Simulation summary

[GGA-PBEsol] intergranular aluminum diffusion along the Σ3(111)[1-10] symmetrical tilt boundary in fcc copper (remark: the same calculation in r2SCAN missed its lab check): activation enthalpy of diffusion in the [1-10] direction, including any defect formation enthalpy = 1.99 eV, activation enthalpy of diffusion in the [11-2] direction, including any defect formation enthalpy = 1.99 eV, change in diffusion activation energy from bulk to boundary (direction of lowest activation energy) = 0.01 eV, lowest grain-boundary diffusion activation energy relative to bulk, including the segregation energy = 0.01 eV
[r²SCAN] self-diffusion of aluminum along the Σ5 (310)[001] symmetric tilt boundary in fcc aluminum (remark: this method missed its lab check): activation enthalpy of diffusion in the [001] direction, including any defect formation enthalpy = 0.69 eV, activation enthalpy of diffusion in the [1-30] direction, including any defect formation enthalpy = 1.02 eV, change in diffusion activation energy from bulk to boundary (direction of lowest activation energy) = -0.83 eV